- vacancy-ordered double perovskite rubidium hexachlorotitanate(IV): DFT-HSE06 theoretical E_g^dir 3.505 eV